Calculated properties

Ta₂Co₃Ga [#194] was studied in DFT (r2SCAN), where its real relative permittivity (n² − k²) at 633 nm equals -0.43 and its Im(ε) at 633 nm equals 24.
alpha-Ta5Si3 [I4/mcm] was studied in DFT (r2SCAN), where its real relative permittivity (n² − k²) at 633 nm equals 6.6 and its Im(ε) at 633 nm equals 24.
SrAuAl₄ [#63] was studied in DFT (r2SCAN), where its real relative permittivity (n² − k²) at 633 nm equals -3.4 and its Im(ε) at 633 nm equals 28.
Sr₃Zn₂ [#127] was studied in DFT (r2SCAN), where its real relative permittivity (n² − k²) at 633 nm equals -9.8 and its Im(ε) at 633 nm equals 7.7.
Sc₄NiZn₂Ga [#166] was studied in DFT (r2SCAN), where its real relative permittivity (n² − k²) at 633 nm equals 3.8 and its Im(ε) at 633 nm equals 16.
BaAg2BSe4 [I-42m] was studied in DFT (r2SCAN), where its real relative permittivity (n² − k²) at 633 nm equals 3.5 and its Im(ε) at 633 nm equals 1.2.
Y₂Pd₄In₃ [#64] was studied in DFT (r2SCAN), where its real relative permittivity (n² − k²) at 633 nm equals -6.3 and its Im(ε) at 633 nm equals 13.
Within DFT (r2SCAN), YSc₅Ir₆ [#65] is found to have a real relative permittivity (n² − k²) at 633 nm of -9.4 and an Im(ε) at 633 nm of 11.
Within DFT (r2SCAN), Mg₆AuBi₂ [#189] is found to have a real relative permittivity (n² − k²) at 633 nm of 8.0 and an Im(ε) at 633 nm of 32.
Nb₂IrTe₆ [#12] was studied in r²SCAN+rVV10, where its real relative permittivity (n² − k²) at 633 nm equals 5.8 and its Im(ε) at 633 nm equals 8.0.
Within DFT (r2SCAN), ScRh₂Zn [#123] is found to have a real relative permittivity (n² − k²) at 633 nm of -1.6 and an Im(ε) at 633 nm of 18.
Sr₂Pd₃Ga [#194] was studied in DFT (r2SCAN), where its real relative permittivity (n² − k²) at 633 nm equals -4.4 and its Im(ε) at 633 nm equals 14.
Within DFT (r2SCAN), NiPdPtCu [#99] is found to have a real relative permittivity (n² − k²) at 633 nm of -14 and an Im(ε) at 633 nm of 19.
Within DFT (r2SCAN), Y₂AuAl₂ [#12] is found to have a real relative permittivity (n² − k²) at 633 nm of -2.3 and an Im(ε) at 633 nm of 13.
TaVWMo [#216] was studied in DFT (r2SCAN), where its real relative permittivity (n² − k²) at 633 nm equals 1.1 and its Im(ε) at 633 nm equals 27.
Within DFT (r2SCAN), Y₅Pd₄Ga [#123] is found to have a real relative permittivity (n² − k²) at 633 nm of -4.5 and an Im(ε) at 633 nm of 11.
Within DFT (r2SCAN), CaMg₄ [#87] is found to have a real relative permittivity (n² − k²) at 633 nm of -21 and an Im(ε) at 633 nm of 10.
V4Mo3Cr [P4/mmm] was studied in DFT (r2SCAN), where its real relative permittivity (n² − k²) at 633 nm equals 3.8 and its Im(ε) at 633 nm equals 29.
HfP₂ [#62] was studied in DFT (r2SCAN), where its real relative permittivity (n² − k²) at 633 nm equals 13 and its Im(ε) at 633 nm equals 16.
SrPd3P [P4/nmm] was studied in DFT (r2SCAN), where its real relative permittivity (n² − k²) at 633 nm equals 2.0 and its Im(ε) at 633 nm equals 18.
Within DFT (r2SCAN), CaIrZn [#74] is found to have a real relative permittivity (n² − k²) at 633 nm of -5.5 and an Im(ε) at 633 nm of 17.
Within DFT (r2SCAN), Fe₄Co [#69] is found to have a real relative permittivity (n² − k²) at 633 nm of -2.8 and an Im(ε) at 633 nm of 19.
Ti₂PdCu₂ [#129] was studied in DFT (r2SCAN), where its real relative permittivity (n² − k²) at 633 nm equals 4.6 and its Im(ε) at 633 nm equals 22.
Within DFT (r2SCAN), Ba2Ir4In13 [Cmc21] is found to have a real relative permittivity (n² − k²) at 633 nm of 1.4 and an Im(ε) at 633 nm of 21.
NbV₂B [#63] was studied in DFT (r2SCAN), where its real relative permittivity (n² − k²) at 633 nm equals 4.4 and its Im(ε) at 633 nm equals 26.
Within DFT (r2SCAN), HfTaFe₂ [#225] is found to have a real relative permittivity (n² − k²) at 633 nm of 8.2 and an Im(ε) at 633 nm of 25.
Within DFT (r2SCAN), Dy₄Rh₇Ge₆ [#229] is found to have a real relative permittivity (n² − k²) at 633 nm of 6.3 and an Im(ε) at 633 nm of 29.
BaLaPd2Ga2 [P-3m1] was studied in DFT (r2SCAN), where its real relative permittivity (n² − k²) at 633 nm equals -8.7 and its Im(ε) at 633 nm equals 8.9.
ScRuGa₅ [#123] was studied in DFT (r2SCAN), where its real relative permittivity (n² − k²) at 633 nm equals 0.05 and its Im(ε) at 633 nm equals 17.
Ba₂Pd₆PtGe [#12] was studied in DFT (r2SCAN), where its real relative permittivity (n² − k²) at 633 nm equals 0.81 and its Im(ε) at 633 nm equals 22.
Within DFT (r2SCAN), MgPd₂Bi [#225] is found to have a real relative permittivity (n² − k²) at 633 nm of 0.98 and an Im(ε) at 633 nm of 22.
Cu6Zn2Ga [C2/m] was studied in DFT (r2SCAN), where its real relative permittivity (n² − k²) at 633 nm equals -14 and its Im(ε) at 633 nm equals 7.2.